Simulation summary

1. K₂CaCdSb₂ (P4̄m2, #115), +1.2% uniaxial strain along [100]: r2SCAN (remark: without LO-TO splitting) highest zone-center phonon frequency 208 cm-1